Relaxed structures from a DFT study of Ru at the Σ5 (210)[001] symmetric tilt grain boundary in bcc W

They can include metastable forms and reference structures, such as a clean host or a free molecule. Learned potentials proposed many of the starting structures, and made any amorphous part.

A periodic cell (RuW145), relaxed in r2SCAN with the first 21 atoms held:
146
Lattice="12.676 0 0 0 7.0861 0 0 0 26.4684" pbc="T T T"
W 3.169 1.642 0
W 10.769 1.749 0.143
W 0.669 1.755 0.319
W 5.544 4.136 1.034
W 2.366 4.169 1.057
W 8.754 4.179 1.052
W 11.907 4.211 1.064
W 7.132 6.47 1.429
W 4.016 6.428 1.463
W 10.299 6.393 1.517
W 0.834 6.362 1.565
W 5.504 6.362 24.903
W 2.322 6.428 25.006
W 8.715 6.393 24.951
W 11.882 6.47 25.039
W 0.794 4.136 25.435
W 3.972 4.169 25.412
W 7.107 4.211 25.404
W 10.26 4.179 25.416
W 5.669 1.755 26.15
W 8.245 1.749 26.325
W 5.562 1.439 2.299
W 8.785 1.412 2.399
W 2.383 1.391 2.487
W 11.9 1.377 2.524
W 0.797 3.526 3.137
W 3.966 3.54 3.105
W 7.158 3.544 3.095
W 10.334 3.539 3.125
W 5.569 5.695 3.71
W 2.394 5.674 3.767
W 8.731 5.687 3.752
W 11.897 5.671 3.792
W 0.805 0.686 4.531
W 3.99 0.69 4.484
W 7.147 0.698 4.465
W 10.306 0.69 4.517
W 2.39 2.825 5.236
W 5.565 2.828 5.191
W 8.73 2.828 5.222
W 11.894 2.828 5.265
W 0.801 4.955 5.913
W 3.979 4.955 5.884
W 7.146 4.957 5.88
W 10.308 4.957 5.91
W 2.39 7.071 6.622
W 5.565 7.076 6.589
W 8.724 7.073 6.628
W 11.885 7.069 6.658
W 3.974 2.098 7.327
W 7.142 2.104 7.333
W 0.797 2.101 7.358
W 10.303 2.102 7.358
W 2.389 4.23 8.011
W 5.555 4.228 7.988
W 8.72 4.234 8.024
W 11.887 4.233 8.048
W 3.971 6.367 8.718
W 7.148 6.372 8.724
W 0.784 6.371 8.753
W 10.303 6.363 8.778
W 2.387 1.376 9.484
W 5.549 1.377 9.466
W 8.72 1.375 9.504
W 11.881 1.372 9.529
W 0.816 3.517 10.132
W 3.968 3.511 10.091
W 7.11 3.52 10.115
W 10.296 3.522 10.133
W 5.547 5.673 10.739
W 2.387 5.667 10.763
W 8.653 5.645 10.87
W 11.923 5.633 10.916
W 3.959 0.695 11.696
W 0.756 0.639 11.786
W 10.307 0.597 11.809
W 7.167 0.661 11.752
W 5.533 2.848 12.178
W 2.395 2.859 12.184
W 8.698 2.94 12.185
W 11.893 2.95 12.196
Ru 4.008 5.032 12.714
W 1.576 5.409 13.248
W 6.468 5.391 13.184
W 9.051 5.379 13.427
W 11.677 5.377 13.502
W 0.758 2.939 14.289
W 3.959 2.879 14.304
W 7.171 2.939 14.283
W 10.304 2.916 14.292
W 2.381 0.694 14.728
W 5.54 0.681 14.703
W 8.712 0.726 14.756
W 11.884 0.742 14.781
W 3.96 5.673 15.441
W 0.763 5.712 15.694
W 7.174 5.704 15.652
W 10.298 5.727 15.757
W 2.366 3.575 16.327
W 5.551 3.571 16.317
W 8.734 3.57 16.357
W 11.867 3.578 16.367
W 3.955 1.4 16.95
W 0.794 1.427 16.997
W 7.12 1.42 16.973
W 10.3 1.433 17.017
W 2.386 6.402 17.695
W 5.524 6.399 17.674
W 8.708 6.41 17.744
W 11.886 6.412 17.763
W 3.952 4.274 18.405
W 7.122 4.268 18.436
W 0.789 4.27 18.467
W 10.297 4.267 18.491
W 2.368 2.137 19.119
W 5.531 2.134 19.101
W 8.707 2.135 19.13
W 11.881 2.139 19.147
W 3.944 0.01 19.815
W 7.113 0.014 19.826
W 0.789 0.021 19.869
W 10.298 0.02 19.873
W 5.529 4.981 20.544
W 2.366 4.983 20.567
W 8.703 4.984 20.573
W 11.88 4.985 20.594
W 3.946 2.852 21.215
W 7.113 2.852 21.211
W 0.782 2.853 21.272
W 10.287 2.851 21.265
W 5.525 0.706 21.93
W 2.354 0.713 21.974
W 8.705 0.709 21.96
W 11.876 0.718 22.007
W 3.944 5.691 22.694
W 7.111 5.687 22.684
W 10.288 5.703 22.731
W 0.778 5.712 22.755
W 5.538 3.538 23.327
W 8.679 3.551 23.346
W 2.374 3.555 23.356
W 11.861 3.558 23.372
W 7.111 1.387 23.945
W 3.955 1.403 23.979
W 10.23 1.421 24.076
W 0.782 1.449 24.169

A periodic cell (RuW145), relaxed in r2SCAN with the first 21 atoms held:
146
Lattice="12.676 0 0 0 7.0861 0 0 0 26.4684" pbc="T T T"
W 3.169 1.642 0
W 10.769 1.749 0.143
W 0.669 1.755 0.319
W 5.544 4.136 1.034
W 2.366 4.169 1.057
W 8.754 4.179 1.052
W 11.907 4.211 1.064
W 7.132 6.47 1.429
W 4.016 6.428 1.463
W 10.299 6.393 1.517
W 0.834 6.362 1.565
W 5.504 6.362 24.903
W 2.322 6.428 25.006
W 8.715 6.393 24.951
W 11.882 6.47 25.039
W 0.794 4.136 25.435
W 3.972 4.169 25.412
W 7.107 4.211 25.404
W 10.26 4.179 25.416
W 5.669 1.755 26.15
W 8.245 1.749 26.325
W 5.563 1.439 2.299
W 8.788 1.411 2.397
W 2.386 1.392 2.489
W 11.906 1.376 2.525
W 0.802 3.526 3.14
W 3.968 3.54 3.106
W 7.16 3.544 3.094
W 10.34 3.538 3.122
W 5.571 5.695 3.71
W 8.738 5.687 3.746
W 2.399 5.674 3.774
W 11.906 5.67 3.792
W 0.814 0.686 4.535
W 3.992 0.69 4.486
W 7.15 0.697 4.461
W 10.316 0.689 4.514
W 2.398 2.825 5.245
W 5.568 2.828 5.189
W 8.738 2.827 5.213
W 11.905 2.828 5.266
W 0.814 4.955 5.92
W 3.982 4.954 5.888
W 7.151 4.957 5.876
W 10.321 4.956 5.904
W 2.399 7.069 6.64
W 5.567 7.076 6.588
W 8.733 7.074 6.61
W 11.906 7.069 6.66
W 3.981 2.102 7.337
W 7.149 2.099 7.321
W 0.812 2.1 7.365
W 10.319 2.102 7.352
W 2.4 4.233 8.032
W 5.568 4.229 7.986
W 8.731 4.229 8.004
W 11.905 4.232 8.051
W 3.971 6.372 8.727
W 7.147 6.367 8.714
W 0.811 6.363 8.782
W 10.329 6.369 8.752
W 2.394 1.376 9.506
W 5.568 1.379 9.463
W 8.726 1.375 9.481
W 11.904 1.369 9.533
W 0.815 3.521 10.137
W 4.002 3.518 10.117
W 7.14 3.512 10.088
W 10.296 3.517 10.131
W 5.562 5.677 10.736
W 8.721 5.664 10.763
W 2.459 5.647 10.862
W 11.874 5.628 10.928
W 3.94 0.659 11.746
W 7.154 0.694 11.693
W 0.79 0.599 11.813
W 10.348 0.633 11.792
W 5.567 2.836 12.178
W 2.404 2.929 12.185
W 8.705 2.87 12.182
W 11.882 2.954 12.199
Ru 7.059 5.032 12.714
W 4.578 5.362 13.168
W 9.471 5.431 13.263
W 1.987 5.372 13.404
W 12.041 5.373 13.523
W 0.775 2.91 14.295
W 3.911 2.93 14.285
W 7.122 2.878 14.303
W 10.321 2.94 14.287
W 5.533 0.671 14.694
W 8.692 0.695 14.729
W 2.36 0.718 14.756
W 11.865 0.744 14.786
W 7.104 5.67 15.44
W 3.889 5.697 15.642
W 10.304 5.712 15.704
W 0.774 5.725 15.755
W 5.516 3.566 16.317
W 8.704 3.573 16.325
W 2.336 3.565 16.358
W 11.878 3.577 16.37
W 7.106 1.398 16.945
W 0.769 1.43 17.022
W 3.941 1.413 16.976
W 10.275 1.427 16.994
W 2.358 6.406 17.749
W 5.535 6.395 17.671
W 8.676 6.401 17.691
W 11.86 6.41 17.764
W 3.938 4.266 18.44
W 7.108 4.27 18.399
W 0.769 4.264 18.497
W 10.276 4.268 18.463
W 2.353 2.133 19.137
W 5.523 2.131 19.1
W 8.691 2.135 19.111
W 11.86 2.136 19.148
W 3.94 0.012 19.834
W 7.108 0.008 19.806
W 0.767 0.018 19.887
W 10.275 0.017 19.857
W 5.525 4.98 20.543
W 2.355 4.98 20.583
W 8.691 4.983 20.557
W 11.86 4.983 20.595
W 3.94 2.848 21.227
W 7.107 2.852 21.2
W 0.768 2.85 21.283
W 10.272 2.85 21.255
W 5.524 0.705 21.93
W 2.344 0.71 21.984
W 8.694 0.709 21.951
W 11.859 0.716 22.007
W 3.941 5.69 22.699
W 7.108 5.685 22.679
W 10.275 5.701 22.723
W 0.766 5.711 22.762
W 5.537 3.537 23.327
W 8.674 3.551 23.342
W 2.369 3.553 23.361
W 11.852 3.556 23.372
W 7.109 1.387 23.943
W 3.954 1.402 23.981
W 10.224 1.42 24.071
W 0.773 1.448 24.174

A periodic cell (RuW145), relaxed in r2SCAN with the first 21 atoms held:
146
Lattice="12.676 0 0 0 7.0861 0 0 0 26.4684" pbc="T T T"
W 3.169 1.642 0
W 10.769 1.749 0.143
W 0.669 1.755 0.319
W 5.544 4.136 1.034
W 2.366 4.169 1.057
W 8.754 4.179 1.052
W 11.907 4.211 1.064
W 7.132 6.47 1.429
W 4.016 6.428 1.463
W 10.299 6.393 1.517
W 0.834 6.362 1.565
W 5.504 6.362 24.903
W 2.322 6.428 25.006
W 8.715 6.393 24.951
W 11.882 6.47 25.039
W 0.794 4.136 25.435
W 3.972 4.169 25.412
W 7.107 4.211 25.404
W 10.26 4.179 25.416
W 5.669 1.755 26.15
W 8.245 1.749 26.325
W 5.563 1.445 2.297
W 8.789 1.416 2.397
W 2.385 1.396 2.488
W 11.905 1.381 2.525
W 0.803 3.53 3.142
W 3.968 3.546 3.108
W 7.162 3.55 3.096
W 10.341 3.544 3.125
W 5.574 5.702 3.708
W 8.742 5.693 3.746
W 2.399 5.68 3.769
W 11.908 5.676 3.792
W 0.814 0.694 4.538
W 3.993 0.699 4.486
W 7.155 0.705 4.462
W 10.319 0.697 4.517
W 2.398 2.835 5.243
W 5.571 2.839 5.187
W 8.742 2.837 5.214
W 11.907 2.837 5.269
W 0.814 4.965 5.924
W 3.985 4.966 5.887
W 7.155 4.969 5.876
W 10.323 4.968 5.911
W 5.571 0.002 6.582
W 8.739 0.001 6.611
W 2.4 7.081 6.633
W 11.907 7.078 6.667
W 3.983 2.117 7.333
W 7.155 2.12 7.322
W 0.812 2.112 7.372
W 10.322 2.115 7.359
W 2.401 4.243 8.027
W 5.57 4.246 7.974
W 8.739 4.245 8.004
W 11.907 4.237 8.069
W 3.981 6.387 8.721
W 7.154 6.391 8.705
W 0.808 6.376 8.794
W 10.335 6.382 8.774
W 2.394 1.391 9.5
W 5.569 1.408 9.45
W 8.743 1.4 9.486
W 11.909 1.363 9.548
W 3.997 3.542 10.111
W 10.312 3.528 10.149
W 7.137 3.554 10.1
W 0.82 3.524 10.158
W 5.563 5.704 10.709
W 2.438 5.659 10.823
W 8.724 5.672 10.761
W 11.906 5.611 10.964
W 3.949 0.699 11.711
W 7.181 0.727 11.682
W 10.377 0.626 11.817
W 0.759 0.588 11.851
Ru 11.899 2.831 12.134
W 2.412 2.911 12.178
W 5.562 2.879 12.17
W 8.708 2.93 12.177
W 6.959 5.347 12.93
W 4.365 5.349 13.066
W 9.45 5.486 13.264
W 1.839 5.385 13.351
W 11.949 5.198 13.601
W 0.76 2.88 14.264
W 3.916 2.934 14.28
W 10.318 2.906 14.26
W 7.143 2.962 14.265
W 5.54 0.622 14.658
W 2.373 0.72 14.735
W 8.667 0.701 14.7
W 11.846 0.743 14.763
W 7.119 5.659 15.545
W 3.882 5.681 15.618
W 0.761 5.717 15.733
W 10.292 5.705 15.722
W 5.515 3.55 16.322
W 2.325 3.551 16.339
W 8.717 3.55 16.325
W 11.869 3.553 16.355
W 7.1 1.398 16.94
W 0.765 1.415 16.998
W 3.936 1.404 16.968
W 10.279 1.413 16.986
W 2.356 6.396 17.736
W 5.52 6.391 17.687
W 8.682 6.396 17.713
W 11.861 6.398 17.76
W 3.933 4.257 18.435
W 7.105 4.255 18.415
W 0.766 4.255 18.482
W 10.278 4.256 18.467
W 2.351 2.126 19.126
W 5.519 2.126 19.1
W 8.69 2.128 19.111
W 11.86 2.124 19.142
W 3.935 0.004 19.83
W 7.104 0.003 19.811
W 0.767 0.012 19.88
W 10.275 0.01 19.86
W 5.52 4.973 20.545
W 2.352 4.974 20.578
W 8.691 4.976 20.562
W 11.861 4.976 20.59
W 3.936 2.842 21.223
W 7.106 2.845 21.202
W 0.766 2.846 21.278
W 10.273 2.844 21.255
W 5.521 0.701 21.93
W 2.343 0.706 21.981
W 8.694 0.704 21.953
W 11.86 0.711 22.005
W 3.938 5.686 22.697
W 7.106 5.681 22.678
W 10.275 5.697 22.723
W 0.767 5.707 22.759
W 5.535 3.535 23.327
W 8.674 3.549 23.343
W 2.368 3.55 23.36
W 11.853 3.553 23.372
W 7.108 1.385 23.943
W 3.951 1.4 23.98
W 10.225 1.417 24.07
W 0.774 1.446 24.17

A periodic cell (RuW145), relaxed in r2SCAN with the first 21 atoms held:
146
Lattice="12.676 0 0 0 7.0861 0 0 0 26.4684" pbc="T T T"
W 3.169 1.642 0
W 10.769 1.749 0.143
W 0.669 1.755 0.319
W 5.544 4.136 1.034
W 2.366 4.169 1.057
W 8.754 4.179 1.052
W 11.907 4.211 1.064
W 7.132 6.47 1.429
W 4.016 6.428 1.463
W 10.299 6.393 1.517
W 0.834 6.362 1.565
W 5.504 6.362 24.903
W 2.322 6.428 25.006
W 8.715 6.393 24.951
W 11.882 6.47 25.039
W 0.794 4.136 25.435
W 3.972 4.169 25.412
W 7.107 4.211 25.404
W 10.26 4.179 25.416
W 5.669 1.755 26.15
W 8.245 1.749 26.325
W 5.555 1.443 2.3
W 8.781 1.417 2.393
W 2.381 1.395 2.49
W 11.901 1.382 2.525
W 0.798 3.529 3.142
W 3.962 3.546 3.112
W 7.151 3.549 3.095
W 10.334 3.544 3.122
W 5.558 5.701 3.712
W 8.727 5.694 3.74
W 2.391 5.679 3.777
W 11.9 5.677 3.785
W 0.808 0.692 4.539
W 3.979 0.698 4.494
W 7.135 0.705 4.462
W 10.305 0.696 4.511
W 5.551 2.837 5.195
W 8.722 2.837 5.204
W 2.387 2.834 5.254
W 11.896 2.836 5.26
W 0.803 4.963 5.925
W 3.967 4.964 5.9
W 7.131 4.968 5.875
W 10.306 4.967 5.898
W 5.544 0.001 6.595
W 8.711 0 6.597
W 11.894 7.08 6.645
W 2.386 7.075 6.658
W 7.126 2.118 7.321
W 10.3 2.116 7.342
W 0.799 2.109 7.372
W 3.961 2.114 7.352
W 5.542 4.242 7.996
W 8.71 4.244 7.981
W 11.885 4.24 8.036
W 2.378 4.234 8.061
W 7.122 6.389 8.704
W 10.3 6.387 8.728
W 0.799 6.374 8.796
W 3.946 6.378 8.768
W 2.369 1.361 9.543
W 5.531 1.398 9.477
W 8.705 1.404 9.456
W 11.884 1.388 9.509
W 3.96 3.525 10.145
W 10.275 3.54 10.115
W 7.131 3.551 10.1
W 0.78 3.522 10.158
W 8.706 5.699 10.711
W 5.546 5.67 10.758
W 11.834 5.655 10.83
W 2.372 5.609 10.957
W 7.09 0.724 11.681
W 10.323 0.698 11.72
W 3.892 0.621 11.809
W 0.833 0.586 11.855
Ru 2.371 2.826 12.132
W 5.553 2.916 12.174
W 8.7 2.882 12.171
W 11.853 2.919 12.182
W 7.277 5.34 12.928
W 9.865 5.366 13.075
W 4.781 5.473 13.257
W 12.387 5.39 13.364
W 2.279 5.195 13.597
W 0.809 2.877 14.264
W 3.928 2.905 14.257
W 10.334 2.937 14.282
W 7.11 2.959 14.263
W 8.705 0.621 14.663
W 5.578 0.696 14.694
W 11.87 0.723 14.743
W 2.398 0.739 14.755
W 7.123 5.657 15.541
W 10.354 5.68 15.628
W 0.8 5.714 15.736
W 3.944 5.701 15.715
W 5.523 3.548 16.32
W 8.725 3.548 16.326
W 11.912 3.551 16.345
W 2.367 3.549 16.352
W 7.136 1.396 16.94
W 0.791 1.414 16.999
W 3.956 1.409 16.98
W 10.298 1.404 16.974
W 5.555 6.394 17.709
W 8.716 6.39 17.693
W 11.877 6.394 17.742
W 2.372 6.397 17.755
W 7.131 4.254 18.414
W 10.299 4.256 18.445
W 0.788 4.253 18.482
W 3.955 4.254 18.456
W 2.367 2.121 19.137
W 5.542 2.125 19.105
W 8.713 2.126 19.106
W 11.875 2.126 19.132
W 3.953 0.006 19.845
W 7.132 0.002 19.811
W 10.294 0.006 19.845
W 0.776 0.011 19.88
W 2.365 4.973 20.581
W 5.54 4.973 20.552
W 8.71 4.974 20.556
W 11.873 4.974 20.587
W 3.95 2.842 21.231
W 7.123 2.844 21.202
W 10.287 2.843 21.247
W 0.777 2.845 21.278
W 5.535 0.7 21.934
W 8.709 0.705 21.949
W 2.351 0.704 21.983
W 11.869 0.711 22.003
W 3.948 5.686 22.701
W 7.12 5.681 22.679
W 10.286 5.697 22.719
W 0.774 5.706 22.758
W 5.544 3.535 23.329
W 8.682 3.548 23.341
W 2.373 3.55 23.361
W 11.858 3.554 23.37
W 7.115 1.385 23.944
W 3.958 1.4 23.981
W 10.232 1.418 24.07
W 0.777 1.446 24.17

A periodic cell (RuW145), relaxed in r2SCAN with the first 21 atoms held:
146
Lattice="12.676 0 0 0 7.0861 0 0 0 26.4684" pbc="T T T"
W 3.169 1.642 0
W 10.769 1.749 0.143
W 0.669 1.755 0.319
W 5.544 4.136 1.034
W 2.366 4.169 1.057
W 8.754 4.179 1.052
W 11.907 4.211 1.064
W 7.132 6.47 1.429
W 4.016 6.428 1.463
W 10.299 6.393 1.517
W 0.834 6.362 1.565
W 5.504 6.362 24.903
W 2.322 6.428 25.006
W 8.715 6.393 24.951
W 11.882 6.47 25.039
W 0.794 4.136 25.435
W 3.972 4.169 25.412
W 7.107 4.211 25.404
W 10.26 4.179 25.416
W 5.669 1.755 26.15
W 8.245 1.749 26.325
W 5.566 1.445 2.297
W 8.792 1.417 2.397
W 2.389 1.398 2.487
W 11.908 1.382 2.525
W 0.806 3.532 3.14
W 3.972 3.548 3.107
W 10.343 3.546 3.124
W 7.164 3.552 3.096
W 5.577 5.705 3.708
W 8.744 5.696 3.746
W 2.404 5.683 3.77
W 11.912 5.679 3.788
W 0.82 0.697 4.536
W 3.999 0.702 4.486
W 7.158 0.709 4.462
W 10.322 0.7 4.515
W 2.405 2.839 5.242
W 5.576 2.843 5.189
W 8.746 2.84 5.213
W 11.912 2.841 5.265
W 0.822 4.969 5.92
W 3.993 4.969 5.887
W 7.161 4.974 5.877
W 10.329 4.972 5.907
W 5.577 0.009 6.586
W 8.745 0.007 6.611
W 2.409 7.085 6.634
W 11.914 7.082 6.657
W 3.992 2.12 7.335
W 7.161 2.123 7.322
W 0.822 2.116 7.365
W 10.329 2.117 7.353
W 2.411 4.251 8.028
W 5.58 4.253 7.981
W 8.746 4.254 7.999
W 11.917 4.247 8.052
W 3.99 6.391 8.727
W 7.166 6.396 8.713
W 0.822 6.382 8.783
W 10.335 6.386 8.769
W 2.409 1.396 9.495
W 5.579 1.415 9.454
W 8.747 1.411 9.484
W 11.92 1.38 9.531
W 0.833 3.537 10.14
W 4.01 3.549 10.114
W 10.325 3.539 10.127
W 7.156 3.567 10.101
W 5.578 5.716 10.73
W 2.458 5.677 10.838
W 8.744 5.696 10.764
W 11.922 5.64 10.953
W 3.959 0.701 11.719
W 7.166 0.749 11.678
W 0.79 0.627 11.814
W 10.336 0.683 11.798
W 2.422 2.919 12.182
W 5.568 2.884 12.17
W 11.893 2.93 12.197
W 8.728 2.95 12.179
W 7.056 5.304 12.9
W 4.441 5.352 13.103
Ru 9.494 5.59 13.238
W 1.871 5.356 13.36
W 11.935 5.305 13.568
W 0.765 2.886 14.3
W 3.914 2.923 14.285
W 7.119 2.927 14.273
W 10.281 2.948 14.289
W 5.544 0.625 14.653
W 2.377 0.701 14.746
W 8.675 0.687 14.676
W 11.848 0.751 14.793
W 7.092 5.64 15.517
W 3.875 5.677 15.628
W 0.754 5.716 15.736
W 10.266 5.698 15.708
W 5.502 3.537 16.328
W 8.687 3.54 16.342
W 2.323 3.55 16.353
W 11.852 3.568 16.367
W 7.089 1.381 16.938
W 0.756 1.416 17.014
W 3.924 1.396 16.972
W 10.263 1.413 16.986
W 2.346 6.392 17.741
W 5.513 6.382 17.684
W 8.676 6.387 17.7
W 11.846 6.396 17.756
W 7.095 4.247 18.418
W 3.924 4.251 18.44
W 0.756 4.253 18.487
W 10.265 4.254 18.47
W 2.342 2.121 19.133
W 5.511 2.116 19.103
W 8.681 2.119 19.115
W 11.85 2.123 19.146
W 3.927 0 19.833
W 7.098 7.082 19.811
W 0.759 0.009 19.883
W 10.267 0.007 19.858
W 5.514 4.969 20.547
W 2.345 4.971 20.581
W 8.684 4.973 20.562
W 11.853 4.974 20.592
W 3.931 2.839 21.226
W 7.099 2.84 21.204
W 0.76 2.843 21.28
W 10.266 2.84 21.256
W 5.517 0.697 21.931
W 2.337 0.703 21.983
W 8.689 0.7 21.954
W 11.854 0.709 22.006
W 3.934 5.684 22.699
W 7.101 5.679 22.681
W 10.271 5.694 22.723
W 0.762 5.705 22.76
W 5.533 3.532 23.327
W 8.671 3.546 23.343
W 2.365 3.548 23.362
W 11.849 3.552 23.372
W 7.105 1.382 23.944
W 3.949 1.399 23.982
W 10.222 1.415 24.071
W 0.771 1.445 24.171

A periodic cell (RuW145), relaxed in r2SCAN with the first 21 atoms held:
146
Lattice="12.676 0 0 0 7.0861 0 0 0 26.4684" pbc="T T T"
W 3.169 1.642 0
W 10.769 1.749 0.143
W 0.669 1.755 0.319
W 5.544 4.136 1.034
W 2.366 4.169 1.057
W 8.754 4.179 1.052
W 11.907 4.211 1.064
W 7.132 6.47 1.429
W 4.016 6.428 1.463
W 10.299 6.393 1.517
W 0.834 6.362 1.565
W 5.504 6.362 24.903
W 2.322 6.428 25.006
W 8.715 6.393 24.951
W 11.882 6.47 25.039
W 0.794 4.136 25.435
W 3.972 4.169 25.412
W 7.107 4.211 25.404
W 10.26 4.179 25.416
W 5.669 1.755 26.15
W 8.245 1.749 26.325
W 5.558 1.442 2.298
W 8.783 1.416 2.393
W 2.383 1.395 2.487
W 11.903 1.381 2.525
W 0.8 3.529 3.143
W 3.965 3.544 3.111
W 7.156 3.548 3.095
W 10.337 3.542 3.121
W 5.563 5.701 3.708
W 8.73 5.693 3.738
W 2.395 5.679 3.77
W 11.904 5.674 3.788
W 0.81 0.691 4.538
W 3.985 0.698 4.492
W 7.141 0.704 4.461
W 10.31 0.694 4.512
W 2.392 2.833 5.247
W 5.559 2.837 5.19
W 8.729 2.835 5.204
W 11.9 2.834 5.265
W 0.806 4.962 5.928
W 3.974 4.963 5.893
W 7.14 4.967 5.873
W 10.314 4.964 5.902
W 5.554 0.001 6.587
W 8.72 0 6.596
W 2.396 7.078 6.642
W 11.9 7.073 6.656
W 3.969 2.114 7.345
W 7.137 2.115 7.32
W 0.802 2.103 7.375
W 10.31 2.109 7.351
W 2.385 4.242 8.043
W 5.555 4.246 7.986
W 8.726 4.243 7.986
W 11.894 4.24 8.044
W 3.96 6.384 8.744
W 7.136 6.387 8.705
W 10.309 6.383 8.732
W 0.798 6.369 8.802
W 2.378 1.377 9.522
W 5.554 1.399 9.461
W 8.722 1.394 9.465
W 11.891 1.36 9.53
W 0.797 3.524 10.138
W 3.978 3.542 10.121
W 10.287 3.529 10.121
W 7.141 3.553 10.094
W 5.561 5.693 10.742
W 8.731 5.692 10.717
Ru 11.826 5.617 10.811
W 2.383 5.649 10.911
W 7.144 0.724 11.677
W 0.817 0.629 11.848
W 3.924 0.665 11.759
W 10.355 0.71 11.791
W 5.566 2.9 12.169
W 8.713 2.908 12.169
W 11.86 2.947 12.177
W 2.392 2.953 12.185
W 7.19 5.321 12.906
W 9.751 5.484 13.139
W 4.668 5.413 13.197
W 12.26 5.395 13.365
W 2.158 5.35 13.522
W 0.787 2.912 14.28
W 3.932 2.925 14.283
W 7.122 2.958 14.262
W 10.323 2.979 14.271
W 5.574 0.66 14.681
W 8.684 0.65 14.666
W 11.841 0.731 14.725
W 2.38 0.743 14.766
W 7.125 5.653 15.519
W 0.774 5.726 15.747
W 3.931 5.702 15.692
W 10.335 5.689 15.657
W 8.719 3.55 16.329
W 5.526 3.552 16.328
W 2.352 3.569 16.355
W 11.892 3.562 16.351
W 7.122 1.393 16.935
W 0.779 1.424 17.006
W 3.949 1.414 16.985
W 10.29 1.413 16.971
W 5.543 6.397 17.703
W 8.704 6.395 17.697
W 11.87 6.404 17.748
W 2.364 6.404 17.75
W 7.121 4.258 18.412
W 0.778 4.26 18.488
W 3.947 4.262 18.453
W 10.29 4.26 18.453
W 2.361 2.129 19.135
W 5.534 2.127 19.106
W 8.705 2.129 19.107
W 11.869 2.13 19.135
W 3.946 0.009 19.843
W 7.123 0.004 19.81
W 10.286 0.012 19.849
W 0.772 0.016 19.882
W 2.36 4.978 20.582
W 5.533 4.976 20.55
W 8.703 4.978 20.559
W 11.868 4.979 20.588
W 3.945 2.844 21.23
W 7.117 2.846 21.202
W 10.281 2.846 21.249
W 0.772 2.848 21.279
W 5.531 0.701 21.933
W 2.348 0.707 21.983
W 8.704 0.707 21.95
W 11.866 0.714 22.004
W 3.945 5.687 22.701
W 7.115 5.683 22.679
W 10.281 5.699 22.72
W 0.771 5.708 22.759
W 5.54 3.535 23.329
W 8.679 3.549 23.342
W 2.371 3.551 23.361
W 11.855 3.555 23.37
W 7.112 1.385 23.944
W 3.955 1.401 23.981
W 10.228 1.418 24.07
W 0.775 1.447 24.171
